Compound, Symmetry, System, Method, Remark, Result
La3NiIn3Ge2, P-62m, -, PBEsol, -, mean atomic volume 23.5 A^3/atom
titanium vanadium aluminum nitride Ti5V3Al2N6, "P3m1, no. 156", "Mn_V defect (site 1 of 3), 16.7% Mn doping", r2SCAN, "doubtful: the cells may be in different spin or electronic states, so their differences needn't come from the stated change", c 23.12 angstrom; mean dopant-site bond length (CN = 6) 2.177 angstrom; relative change in volume per atom 1.111 %
GdMnGe2O7, "Cmme, no. 67", "neutral Ar_i defect, 44-atom cell, chemical potentials of the pure elements", PBEsol, -, defect formation enthalpy ΔH_f 5.17 eV
Cd2Hg2Mg3Zn3Se10, "Pm, no. 6", -, r2SCAN50, -, calculated band gap E_g 3.70 eV